First-principles data

substitutional copper (Cu_In) with additional hydrogen near the a-HfO2/a-In2O3 heterointerface, depth in a-In2O3 = 3.2 Å, relative to interface 1 | HSE06 (remark: one site in one model; a metastable level; the glass itself may hold the carrier; its depth differs with its charge; not checked against measurements) | +1/0 CTL referenced to the VBM of amorphous In2O3 1.23 eV